1. Ta4MoC5 in I4/m: r²SCAN theoretical density 13.30 g cm⁻³, E_hull (compound itself excluded from the hull) 57 meV per atom, E_coh per atom 8.08 eV/atom, density of states at the Fermi energy 0.32 per eV per atom
2. Al₂Ru₂Ta in I4/mmm, no. 139: r²SCAN theoretical density 10.03 g cm⁻³, E_hull (compound itself excluded from the hull) 135 meV per atom, density of states at the Fermi energy 0.48 per eV per atom
3. Zn3GaS4Br in I-4: DD-RSH-CAM bandgap calculated with the DD-RSH-CAM functional 3.12 eV
4. K2As3 in Fddd: HSE calculated minimum direct energy gap 1.19 eV, calculated electronic band gap Eg with SOC included 1.18 eV
5. Zr2IrAl3 in R-3m, (20-25) surface: r²SCAN work function Φ 3.97 eV
6. (012)-oriented Fe₇Mn₂Si₃ surface in P1̄, no. 2: r²SCAN specific surface energy 1.86 J m-2
7. Ti2WC3 in P63/mmc, no spin: r²SCAN theoretical density 8.39 g cm⁻³, E_coh per atom 7.28 eV/atom, density of states at the Fermi energy 0.308 per eV per atom
8. Ta7O17 in Pmmm: r2SCAN+rVV10 magnetic moment per atom 0.00 μ_B/atom